Simulation summary

gaseous GeClI, name: chloroiodogermylene / ωB97M-V//ωB97X-D3(BJ) (remark: not checked against measurements; probably a little low, as the bonds to iodine come out too short) / vertical electron affinity: 1.40 eV / anion vertical detachment energy: 1.82 eV
C2H5 on the (321) surface of molybdenum / rev-vdW-DF2 (remark: this method missed its lab check) / formation energy (against CH4(g) and H2(g)): 0.19 eV
e + Ir(CO)3 → CO + Ir(CO)2+ + 2e (dissociative ionization, gas phase) / PBE0-D3(BJ)//ωB97X-D3(BJ) (remark: not checked against measurements; a ground state's spin is unsure) / thermochemical threshold energy at 0 K: 10.08 eV
CoSi2(111) without adsorbates, its outer trilayer consisting of one Co plane between two Si planes, Si atom (in C3H9Si; bonded to 3 C, and to Co of the surface) of reacted SiHMe3 (split into C3H9Si (on Co) and H (on Co and Si)), coverage = 0.91/nm2 / r2SCAN+rVV10 (remark: other products may be lower) / bond length Si-C: 1.89 Å / bond length Si-Co (to the surface): 2.47 Å / height above the adsorbate-free surface's top heavy atom: 2.1 Å